compound & symmetry & case & functional & remark & result \\
\hline
CaCu2Al2 & P4/nmm & (100) surface, 8.3 Å film & HSE06 & - & electron work function 3.81 eV \\
triclinic KSb$_{2}$Se$_{4}$ & P$\bar{1}$ & neutral missing Sb atom (3-fold site), 28 atoms/cell & PBEsol & - & average outward movement of the atoms coordinating the defect site -0.285 Å; maximum displacement of a host atom from its unrelaxed position 0.889 Å \\
hexagonal NiCo$_{2}$Ir & P$\bar{6}$m2 & - & LDA & - & calculated energy band gap 0.00 eV \\
Sr$_{2}$AsI & - & (11$\bar{2}$0) thin film, thickness: approx. 9 Å, indexing: ordered cell, substitution: Sb for outermost As & BEEF-vdW & - & electron affinity χ 3.05 eV \\
trigonal Al$_{5}$InAs$_{2}$Sb$_{4}$ & P3m1 & substitutional Se on the Sb site (site 3 of 4), sublattice concentration 1/12 & AM05 & doubtful: it includes the strain energy of another functional's geometry & substitution energy E$_{sub}$ -0.32 eV \\
monoclinic GaRbP & C2/m & neutral interstitial P, 36-site supercell, all Δμ = 0 relative to the elemental phases & HSE06 & doubtful: it includes the strain energy of another functional's geometry & E$_{f}$ 1.61 eV \\
monoclinic HgCdSSe & Pm & - & OFR2 & - & calculated E$_{gap}$ (HOMO-LUMO) 0.034 eV \\
Sr2MgGa3Sn4 & C222 & neutral Sn vacancy (site 3 of 3), 30-atom cell, from the pure elements & PET-OMAD-S (machine-learned potential) & doubtful & E$_{f}$ 0.45 eV \\
tetragonal TiSr$_{4}$Ba$_{2}$O$_{8}$ & I4/mmm & - & HSEsol & - & calculated energy band gap 3.87 eV \\
orthorhombic Ti$_{2}$Zr$_{2}$HfN$_{5}$ & Immm & - & PBEsol & without LO-TO splitting & maximum zone-center phonon frequency (no LO-TO splitting) 604 cm⁻¹ \\
beta-GaAgO$_{2}$ & - & (1 0 0) slab, 8.2 Å thick film & r²SCAN & - & ionization potential (IP) 5.71 eV \\
h-BN & P63/mmc & Ga substituting for B, 3.12% Ga & r2SCAN+rVV10 & - & a-axis length 2.513 Å; unit-cell parameter c 6.634 Å; mean dopant–neighbour distance over the 3 closest atoms 1.784 Å; relative variation of the volume per atom 2.678 % \\
tetragonal RhIr$_{2}$Fe & I4/mmm & (1 0 0) slab, 3.8 Å thick film & PET-OMat-S (machine-learned potential) & - & surface energy per unit area 2.66 J m-2 \\
SrLaCoH6 & F-43m & neutral Co vacancy, 36-atom cell, from the pure elements & HSE06 & doubtful: it includes the strain energy of another functional's geometry & E$_{f}$ 1.99 eV \\
orthorhombic Tl$_{2}$KF$_{7}$ & Cmmm & - & vdW-DF2 & doubtful: it includes the strain energy of another functional's geometry & formation enthalpy -2.14 eV/atom \\
Rb2ReI6 & Fm-3m & (111) surface, 6.5 Å film & HSE06 & not the ground state & surface energy per unit area 0.04 J m-2 \\
Au2Cu3InSn6 & P-3m1 & neutral Cu vacancy (next to 2 Au and 6 Sn), 36-atom cell & HSE06 & - & near-Fermi-level density of states (DOS, window half-width ≈ 0.4 eV) 0.340 states/eV per atom \\
orthorhombic SnPb$_{4}$Te$_{5}$ & Immm & (1 0 0) slab, 9.1 Å thick film & r2SCAN+SOC & doubtful: it includes the strain energy of another functional's geometry & surface energy per unit area 0.20 J m-2 \\
rhombohedral GaAgMgBa & R3m & neutral antisite Mg on the Ba sublattice, 32 atoms/cell & HISS & - & near-Fermi-level density of states (DOS, window half-width ≈ 0.4 eV) 0.401 states/eV per atom \\
rhombohedral Hf$_{2}$PSe & R3m & (11$\bar{2}$0) slab, 7.2 Å thick film & LDA & doubtful: it includes the strain energy of another functional's geometry & surface energy per unit area 1.56 J m-2 \\
tetragonal Pd$_{2}$SrP$_{4}$ & I4/mmm & (1 0 0) slab, 10.3 Å thick film & HISS & doubtful: it includes the strain energy of another functional's geometry & surface energy per unit area 0.51 J m-2 \\
hexagonal Al$_{2}$In$_{3}$Ti$_{3}$ & P$\bar{6}$2m & - & PET-OMat-S (machine-learned potential) & - & K$_{0}$ 85 GPa \\
triclinic Tl$_{2}$Ag$_{2}$S$_{3}$Se & P1 & - & PBEsol & - & atomic volume 25.7 Å³/atom \\
monoclinic Ag$_{2}$MgSiSSe$_{3}$ & Cm & - & r2SCAN+SOC & doubtful: it includes the strain energy of another functional's geometry & formation enthalpy -0.64 eV/atom \\
CoNi3Al3 & Imm2 & (110) surface, 10.5 Å film & PBEsol & - & total magnetic moment per atom 0.16 μB/atom \\
monoclinic PtRh$_{3}$Te$_{8}$ & C2/m & neutral missing Rh atom (site 1 of 2), 36-site supercell, all Δμ = 0 relative to the elemental phases & HSE06 & doubtful: it includes the strain energy of another functional's geometry & E$_{f}$ 2.43 eV \\
tetragonal ZnIr$_{2}$Sc$_{3}$ & P4/mmm & neutral antisite Ir on the Zn sublattice, 24-site supercell, all Δμ = 0 relative to the elemental phases & vdW-DF2 & doubtful: it includes the strain energy of another functional's geometry & E$_{f}$ -1.67 eV \\
Mo3WRh8 & Cm & - & SevenNet-0 (machine-learned potential) & - & Γ-point frequency of the computational cell's topmost phonon branch 212.2 cm⁻¹; energy of mixing ΔE$_{mix}$ (reference states: MoRh$_{2}$ and WRh$_{2}$, both in space group Cmcm) 1.482 meV per atom \\
orthorhombic Al$_{4}$Ga$_{2}$La & Cmmm & (1 0 0) slab, 10.6 Å thick film & r²SCAN & - & electron work function 3.99 eV \\
monoclinic Al$_{3}$Ga$_{3}$P$_{5}$Sb & Cm & substitutional Ge on the Al site (site 1 of 3), sublattice concentration 1/9 & r²SCAN & - & a-axis length 17.14 Å; lattice constant b 3.960 Å; unit-cell parameter c 7.910 Å; mean dopant–neighbour distance over the 4 closest atoms 2.406 Å; relative variation of the volume per atom 0.258 % \\
Ba2GaNbO6 & P4/mmm & neutral Nb-on-Ga antisite, 40-atom cell, from the pure elements & r²SCAN & - & E$_{f}$ -2.63 eV \\
HgZn3S4 & P3m1 & - & PET-OMAD-S (machine-learned potential) & - & formation enthalpy -0.64 eV/atom \\